Simulation summary

Calculations on a neutral vacancy on the O sublattice (V_O) (next to 3 Li and 3 Ta) in Li₃TaO₄ [I-43m, no. 217] (relative to the pure elements, supercell of 32 atoms) with SevenNet-l3i5 (machine-learned potential) yield an energy of formation of 6.2 eV. Calculations on Fe at the Ni position (Fe_Ni) in trirutile-type NiTa₂O₆ (1 out of 4) with DFT (PBEsol) yield a lattice constant a of 4.738 angstrom, a c-axis length of 9.003 angstrom, an avg. dopant–NN distance (6 neighbors) of 2.071 angstrom and a volume change per atom of 0.529 %. Calculations on a TiNbMoAl(110) slab [P4mm, no. 99] (film thickness 4.6 Å) with DFT (PBEsol) yield a DOS near E_F (about ±0.2 eV) of 1.324 states/eV per atom. Calculations on Sc4HfN4 [R-3m] with DFT (PBEsol) yield a lattice constant a of 3.179 angstrom, a c-axis length of 39.06 angstrom, a crystal density of 6.037 g/cm^3, a mean nearest-neighbor separation of 2.203 angstrom and a shortest interatomic distance of 2.157 angstrom.